Task: estimate the OFR2 result for monoclinic Ge3SnSi4 (#8) (remark: doubtful: it includes the strain energy of another functional's geometry).
Answer: Ge3Si5–Ge3Sn5 mixing energy (I-42m endmembers as reference) 26.55 meV per atom